SnGe4C (space group I-4m2) by PET-OMAD-S (machine-learned potential) (remark: without LO-TO splitting) → top optical phonon 489 cm-1
Cd3ZnS3Te (space group #160) by GGA-PBEsol (remark: without LO-TO splitting) → top optical phonon 275 cm-1
Sn2Si7C (space group #160) by PET-OMAD-S (machine-learned potential) (remark: without LO-TO splitting) → top optical phonon 714 cm-1
Ca2Cu3O5 (space group #65) by GGA-PBEsol (remark: without LO-TO splitting) → top optical phonon 606 cm-1
NiO2F (space group #20) by GGA-PBEsol (remark: without LO-TO splitting) → top optical phonon 1076 cm-1
BaSn2Ge2 (space group I4/mmm) by GGA-PBEsol (remark: without LO-TO splitting) → top optical phonon 143 cm-1
BaPdO3 (space group #186) by SevenNet-0 (machine-learned potential) (remark: without LO-TO splitting) → top optical phonon 613 cm-1
Y4RuCu2Zn (space group #166) by GGA-PBEsol (remark: without LO-TO splitting) → top optical phonon 175 cm-1
HfZrCu6 (space group R-3) by GGA-PBEsol (remark: without LO-TO splitting) → top optical phonon 252 cm-1
cadmium stannate (Cd2SnO4) (space group #12) by MACE-MPA-0 (machine-learned potential) (remark: without LO-TO splitting) → top optical phonon 610 cm-1
Ti7Mn2 (space group C2/m) by SevenNet-0 (machine-learned potential) (remark: without LO-TO splitting) → top optical phonon 227 cm-1
FeGeOSe (space group #29) by rVV10 (remark: not the ground state; without LO-TO splitting) → top optical phonon 486 cm-1
HfTaSi (space group #139) by MACE-MPA-0 (machine-learned potential) (remark: without LO-TO splitting) → top optical phonon 343 cm-1
Rh2In5 (space group C2/m) by GGA-PBEsol (remark: without LO-TO splitting) → top optical phonon 216 cm-1
Ag3Cu7 (space group #99) by GGA-PBEsol (remark: without LO-TO splitting) → top optical phonon 251 cm-1
Mg2GaGe (space group #11) by PET-MAD-S 1.6 (machine-learned potential) (remark: without LO-TO splitting) → top optical phonon 287 cm-1
CoNi4 (space group R-3m) by GGA-PBEsol (remark: without LO-TO splitting) → top optical phonon 302 cm-1
Sr2Bi2O2Te3 (space group #12) by GGA-PBEsol (remark: without LO-TO splitting) → top optical phonon 492 cm-1
Ir3RhAl4 (space group I4/mmm) by GGA-PBEsol (remark: without LO-TO splitting) → top optical phonon 432 cm-1
ZrAg5 (space group #12) by EAM (force field) (remark: without LO-TO splitting) → top optical phonon 197 cm-1
SrCaAu2Ga2 (space group #164) by PET-MAD-S 1.6 (machine-learned potential) (remark: without LO-TO splitting) → top optical phonon 197 cm-1
LaCuO3 (space group Ama2) by MACE-MPA-0 (machine-learned potential) (remark: without LO-TO splitting) → top optical phonon 592 cm-1
MnFe3Co (space group #65) by PET-OMat-S (machine-learned potential) (remark: without LO-TO splitting) → top optical phonon 308 cm-1
Ni3AuZn2 (space group P4/mmm) by PET-OMat-S (machine-learned potential) (remark: without LO-TO splitting) → top optical phonon 233 cm-1
Ga3Al2P4Sb (space group #44) by GGA-PBEsol (remark: without LO-TO splitting) → top optical phonon 437 cm-1
Mg2Pd4In3 (space group #164) by SevenNet-0 (machine-learned potential) (remark: without LO-TO splitting) → top optical phonon 209 cm-1
AgCuIn2Bi2 (space group F222) by PET-MAD-S 1.6 (machine-learned potential) (remark: without LO-TO splitting) → top optical phonon 133 cm-1
CaZrIr2 (space group #123) by PET-OMAD-S (machine-learned potential) (remark: without LO-TO splitting) → top optical phonon 260 cm-1
Fe2PtNi (space group #166) by GGA-PBEsol (remark: without LO-TO splitting) → top optical phonon 267 cm-1
zinc metastannate (ZnSnO3) (space group #30) by MACE-MPA-0+D3(BJ) (machine-learned potential) (remark: without LO-TO splitting) → top optical phonon 649 cm-1
Ca2CuF8 (space group #12) by SevenNet-0+D3(BJ) (machine-learned potential) (remark: without LO-TO splitting) → top optical phonon 530 cm-1
Ir6NiGa5 (space group #71) by r²SCAN (remark: doubtful; without LO-TO splitting) → top optical phonon 242 cm-1